Calculations on C-doped AlSb (F-43m, 2.7×10²⁰ cm⁻³, 1.56% of Al sites substituted) (periodic array of neutral dopants, at the undoped r2SCAN+rVV10 lattice, no spin-orbit coupling) with TASK on r2SCAN geometries (remark: not checked against measurements) yield a net magnetic moment per dopant of 0.87 μ_B, a spin magnetic moment at the C site of 0.12 μ_B and a spin moment on the atoms adjacent to C of 0.27 μ_B. Calculations on the scandium–beryllium complex (Sc_Al–Be_Al) in aluminum nitride AlN (charge 0, C1 symmetry) with RPBE at r2SCAN's lattice yield a mean Be–N distance (defect Be to 3 N neighbours) of 1.706 Å.